{"formula": "the gas-phase dissociation SiH2(PH3)⁻ (in loosely held pieces) → SiH(PH3)⁻ + H", "xc": "ωB97M-V//ωB97X-D3(BJ)", "remark": "not checked against measurements", "fragmentation energy at 0 K [eV]": 2.78}
{"formula": "the gas-phase dissociation ScH(NEtMe)2⁺ (rearranged) → Sc(NEtMe)2 + H⁺", "xc": "ωB97M-V//ωB97X-D3(BJ)", "remark": "not checked against measurements", "fragmentation energy at 0 K [eV]": 9.57}
{"formula": "gas-phase dissociation V(NtBu)I3⁻ → V(NtBu)I2 + I⁻", "xc": "ωB97M-V//ωB97X-D3(BJ)", "remark": "not checked against measurements; far from the other functionals; the double hybrid and the other functionals disagree", "fragmentation energy at 0 K [eV]": 2.35}
{"formula": "gas-phase dissociation Pt(CO)3(py)⁺ → Pt(CO)3 + pyridine⁺", "case": "py: pyridine", "xc": "ωB97M-V//ωB97X-D3(BJ)", "remark": "not checked against measurements", "fragmentation energy at 0 K [eV]": 2.41}
{"formula": "gas-phase dissociation NbF4(OiPr)⁻ → NbF3(OiPr) + F⁻", "xc": "ωB97M-V//ωB97X-D3(BJ)", "remark": "not checked against measurements", "fragmentation energy at 0 K [eV]": 3.59}
{"formula": "gas-phase dissociation PtCl2(tmeda)⁺ → PtCl2⁺ + tmeda", "case": "tmeda: tetramethylethylenediamine", "xc": "ωB97M-V//ωB97X-D3(BJ)", "remark": "not checked against measurements", "fragmentation energy at 0 K [eV]": 6.27}
{"formula": "gas-phase dissociation SbCl3(NMe3)⁻ → SbCl2(NMe3) + Cl⁻", "xc": "ωB97M-V//ωB97X-D3(BJ)", "remark": "not checked against measurements", "fragmentation energy at 0 K [eV]": 1.44}
{"formula": "gas-phase dissociation SbH(iPr)2⁻ → Sb(iPr)2 + H⁻", "xc": "ωB97M-V//ωB97X-D3(BJ)", "remark": "not checked against measurements; the ion is at best metastable", "fragmentation energy at 0 K [eV]": 1.37}